DFT results

Calculations on PbPu(HF2)2F4 [C2/m, No. 12] with r²SCAN yield a local magnetic moment on Pu of 3.50 Bohr magnetons.
Calculations on TaMnGaC [P-3m1, No. 164] with r²SCAN yield a local magnetic moment on Mn of 2.42 Bohr magnetons and a local magnetic moment on Ga of -0.06 Bohr magnetons.